Simulation summary

According to detailed balance with unit sticking on r²SCAN+rVV10//rev-vdW-DF2, SiCl2I2 adsorbed on the (10-12) facet of TaSi2 with Si as the terminating layer (remark: the same calculation in rev-vdW-DF2 missed its lab check on binding energies) has a log10 of the desorption rate constant in s⁻¹ at 200 °C of 11.7, a log10 of the desorption rate constant in s⁻¹ at 300 °C of 12.5 and a log10 of the desorption rate constant in s⁻¹ at 400 °C of 13.1.

According to HSE06 on r²SCAN geometries, an O atom (bonded to 2 In and 2 Zn; 4.00 Å from the defect) at an O vacancy holding two H (charge +2; as one H on metal and a hydroxyl; the missing O was bonded to 3 Ga; nearest metals Ga at 1.6 Å, Ga at 2.1 Å, Ga at 2.7 Å, Ga at 2.9 Å and In at 3.4 Å) in amorphous InGaZnO4 generated with a cooling rate of 3 K/ps (remark: such values missed their lab check; a learned potential made the glass; includes a lasting rearrangement of the glass) has a ¹⁷O NMR quadrupolar coupling parameter C_Q of -2.14 MHz.

According to r²SCAN+rVV10, one NH3 molecule in amorphous phosphosilicate with a 1:8 phosphorus-to-silicon atom ratio (represented by Si32P4O74) (at rest in the lowest-energy site of one cell, centered 2.05 Å from the nearest atom of the pristine glass, shortest contact N–Si 1.99 Å) (remark: the glass is a bond-switching model) has a total Bader charge of the molecule of 0.06 e, a maximum bond length in the molecule of 1.024 Å, a max. atomic displ. (host atoms) of 0.54 Å and a glass deformation energy E_def of 1.46 eV.

According to r²SCAN+rVV10, the reaction Ru(chd)(CO)3 → Ru(chd)(CO)2* + CO (Ru(chd)(CO)3 = tricarbonyl(1,3-cyclohexadiene)ruthenium) at a full inhibitor layer of (dimethylamino)trimethylsilane (bound by SiMe3(NMe2) + H* → SiC3H9* + C2H7N; 0.7 per nm²) on methyl-terminated amorphous SiO2 with residual OH (2.8 Si-CH3 and 1.4 OH per nm²), a model of SiOCH (lateral cell area: 1.45 nm²) (remark: not checked against measurements; a product has no bond to the surface, and might desorb; one patch of a glass that a learned potential made; the slab may have a lower form) has a reaction energy from the separated reactants to the adsorbed products of 1.05 eV and a ΔE_r for non-interacting reactants going to non-interacting products of 1.29 eV.

At the PBE0-D3(BJ) level, the gas-phase reaction Ga(NiPr2)3 → Ga(NiPr2)2 + NiPr2 (remark: not checked against measurements) shows a BDE at 298 K of 271.8 kJ/mol and a ΔS_rxn at 298 K and 1 bar of 236 J/(mol K).

At the CCSD(T)//ωB97X-D3(BJ) level, the gas-phase dissociative ionization e⁻ + TeF → Te + F⁺ + 2 e⁻ (remark: not checked against measurements) shows a thermochemical reaction threshold ΔE(0 K) of 20.80 eV.

According to a collision-limit estimate on CCSD(T)//PBE0-D3(BJ), the gas-phase reaction Hf(NMe2)3(acac) → Hf(NMe2)3 + acac (acac: acetylacetonato) (remark: not checked against measurements) has a log₁₀ of the upper-bound high-pressure-limit rate coefficient in s⁻¹ at 200 °C of -37.8, a log₁₀ of the upper-bound high-pressure-limit rate coefficient in s⁻¹ at 300 °C of -27.5 and a log₁₀ of the upper-bound high-pressure-limit rate coefficient in s⁻¹ at 400 °C of -20.3.

According to RPBE on r²SCAN+rVV10 geometries, In adatom on a free-standing 1T-HfS2 monolayer containing a single top-layer S vacancy (remark: not checked against measurements) has an out-of-plane diffusion barrier across the sheet from the top side, from the landing site of 3.80 eV and an energy barrier for penetration through the sheet from below, measured from the landing site of 3.58 eV.

At the HSE06 hybrid DFT level, oxygen vacancy in amorphous In–Ga–Zn–O (In:Ga:Zn = 10:1:1) (Δμ = 0 relative to ½O2, E_F = CBM, sample 3 with 177 atoms) (remark: a learned potential made the glass; not checked against measurements; corrected for the glass's own relaxation) shows an E_form,min + E_mig (long-range), charge +2 of 2.18 eV.

According to HSE06 hybrid DFT, a Ga dangling bond (backed by three N) with Ge in place of the Ga near the interface of Al2SiO5 on GaN(0001) (0.8 Å deep in GaN, interface 1, Ga-face (0001) GaN/Al2SiO5) (remark: one site in one model) has a M_tot (spin) for charge state +1 of 1 Bohr magnetons, a nearest-neighbor distance of the Ge atom, to N, charge state +1 of 1.897 Å, an IAO atomic charge of Ge for the defect in charge state +1 of 0.99 e and a maximum on-site spin moment from Hirshfeld partitioning, on Ge, charge state +1 of 0.49 Bohr magnetons.

At the ωB97M-V//ωB97X-D3(BJ) level, the ionizing electron–Fe(C4H6)(CO) collision in the gas phase that yields the Fe(C4H6) cation, a neutral CO fragment and 2 free electrons (ligand: butadiene) (remark: not checked against measurements; far from the other functionals; spin-contaminated) shows a thermochemical reaction threshold ΔE(0 K) of 7.74 eV.

At the r²SCAN+rVV10//rev-vdW-DF2 level, *CH2C(O)CHNCH2O → *CH2NCHC(CH2)O + *O over Cu(111) (remark: not checked against measurements) shows a ΔE_rxn (species adsorbed separately) of 0.44 eV.